Calculated properties

crystal  space group  case  theory  remark  surface formation energy [J/m2]
Ca$_{2}$PdCuAl$_{4}$  Amm2  (010) facet, d$_{slab}$ = 10.4 Å  HSE06 hybrid DFT  doubtful: it includes the strain energy of another functional's geometry  1.26
ScNiSn  Pnma  (100) facet, d$_{slab}$ = 13.2 Å  DFT (PBEsol)  -  1.69
SrRhBi  P2$_{1}$/m  (100) facet, d$_{slab}$ = 10.9 Å  DFT (PBEsol)  -  0.51
cesium tribromide  Pnma  (010) facet, d$_{slab}$ = 13.1 Å  SevenNet-0 (machine-learned potential)  -  0.04
Cd$_{2}$SnGeAs$_{4}$  I$\bar{4}$  (100) facet, d$_{slab}$ = 6.0 Å  PET-OMAD-S (machine-learned potential)  -  0.47
MoRh$_{4}$Pt$_{4}$  I4/mmm  (110) facet, d$_{slab}$ = 11.5 Å  SOGGA  doubtful: it includes the strain energy of another functional's geometry  2.61
La$_{3}$IrNi$_{2}$Zn$_{3}$  P$\bar{6}$2m  (10$\bar{1}$0) facet, d$_{slab}$ = 18.5 Å  DFT (PBEsol)  -  1.21
LaAgOSe  P4/nmm  (100) surface, 6.1 Å film  r2SCAN+D4  -  1.07
Y$_{4}$Ru$_{3}$Ni  I4/mmm  (100) facet, d$_{slab}$ = 7.1 Å  HSE06 hybrid DFT  doubtful: it includes the strain energy of another functional's geometry  1.69
MgNi2Al  Fm-3m  (110) surface, 8.3 Å film  HSE06 hybrid DFT  doubtful: it includes the strain energy of another functional's geometry  1.40
CaNiSb$_{2}$  P4/nmm  (100) facet, d$_{slab}$ = 8.6 Å  HSE06 hybrid DFT  doubtful: it includes the strain energy of another functional's geometry  0.57
TiPo  P6$_{3}$/mmc  (10$\bar{1}$0) facet, d$_{slab}$ = 6.5 Å  DFT-LDA  doubtful: it includes the strain energy of another functional's geometry  0.33
Zr$_{5}$Se$_{4}$  I4/m  (110) facet, d$_{slab}$ = 7.3 Å  BEEF-vdW  doubtful: it includes the strain energy of another functional's geometry  0.56
WIrCo2  Cmcm  (110) surface, 9.1 Å film  DFT (PBEsol)  -  3.07
Li2CaGe  Fm-3m  (110) surface, 9.3 Å film  DFT-LDA  -  0.91
Rb$_{2}$YScS$_{4}$  P$\bar{3}$m1  (11$\bar{2}$0) facet, d$_{slab}$ = 7.8 Å  PET-OMat-S (machine-learned potential)  -  0.43